Simulation summary

With optB86b-vdW, we obtain for ZrTi2S6 [P-31m, #162] a calculated offset of the lowest direct gap above the band gap E_g in a free-standing single layer of 0.36 eV, a monolayer ionization potential of 6.12 eV, a vacuum-level shift from one side of a freestanding layer to the other of 0.00 eV, a calculated bandgap difference ΔE_g (isolated layer minus bulk crystal) of 0.18 eV and an areal magnetization of an isolated monolayer of 0 μB per nm². Calculations on Eu2ZnH4Cl2 [C2, #5] with r²SCAN+U, with Eu²⁺ and U = 5 eV yield an energy position of the first unoccupied 4f state from r²SCAN+U of 10.9 eV and an uppermost filled 4f level position calculated with r2SCAN + Hubbard U of 0.5 eV. Calculations on CsVO3 [Pbcm, #57] with r²SCAN+rVV10 yield a mass per unit volume of 4.13 g/cm^3, an energy relative to competing phases of -22 meV atom⁻¹ and an atomization energy per atom of 5.44 eV/atom. Calculations on Sr2CrOsO6 [Fm-3m, #225] with r²SCAN+U yield a calculated minimum direct band gap of 1.91 eV. With r2SCAN meta-GGA, we obtain for LaEu2Be2Si4 [Amm2, #38] a shear elastic modulus of 67 GPa and an E-modulus of 155 GPa. With r²SCAN+rVV10, we obtain for RbS [P63/mmc, #194] an enthalpy of formation of -1.1 eV/atom. With HSE06 hybrid DFT, we obtain for CsPbSb [Imm2, #44] a calculated bandgap energy of 0.9 eV. Calculations on CsLaNb2O7 [P4/mmm, #123] with DFT (PBE) yield a calculated bandgap energy of 1.6 eV.